Simulation summary

Compound	Symmetry	Case	Method	Remark	Result
Cd4Se2STe	P1	P1 chemical order, 80% hetero-pairs	Stillinger-Weber (force field)	-	transverse speed of sound in a polycrystal 2.290 km/s; elastic Debye temperature 248.4 K
CaCu2O3	Pmmn	[100] axis strained uniaxially by +1.5%	SG4	-	volume 12.2 Å³ per atom
Pt2Si3	P63/mmc	-0.5% uniaxial strain along [11-20]	PBEsol	-	reflectance at 589 nm 47.81 %; refractive index at 589 nm 2.989; extinction coefficient at 589 nm 2.645; refractive index at 193 nm 2.122; extinction coefficient at 193 nm 2.049
UIrSb	F-43m	-	PBEsol	-	volume 22.9 Å³ per atom
AsSbSeTe2	C2	-	PBEsol	-	volume 28.2 Å³ per atom
BaMn2Sn2	I4/mmm	-	HSE06	-	theoretical band gap 0.00 eV
Sr2RhZnN	P4/mmm	-	HSEsol	-	volume 21.4 Å³ per atom
CI2Se4	Pna21	-	HSE06+D3	-	theoretical smallest direct gap 2.490 eV; hole mass (harmonic mean over directions) 1.584 m_e
Sr2CaRhS6	P21/c	-	r2SCAN+rVV10	-	density of states within about 0.4 eV of the Fermi level 0.486 states/eV per atom
HfZr2STe5	Cm	-	r2SCAN+D3(BJ)	-	energy of formation -1.17 eV per atom
caesium cyanide (CsCN)	Pmmn	-	HSE06	-	elastic Debye temperature 108.8 K
Ta2Co2Al	P4/mbm	(001) in-plane biaxial strain of -1.5%	MS-B86bl	doubtful	energy relative to the unstrained cell 4.821 meV/atom
Zr3Ta4C7	R3m	-3% biaxial strain in the (0001) plane	PBEsol	-	theoretical band gap 0.00 eV
HfCoGa2	Cmcm	under biaxial strain of +2% in the (100) plane, other dimensions fixed	vdW-DF	-	density of states within about 0.2 eV of the Fermi level 0.450 states/eV per atom
CH3N3O2Se	P-1	6 GPa	r2SCAN+D3(BJ)	-	theoretical band gap 3.76 eV
Mg2ZrTiO6	R3	-	GW (G0W0@PBEsol)	-	theoretical band gap 5.72 eV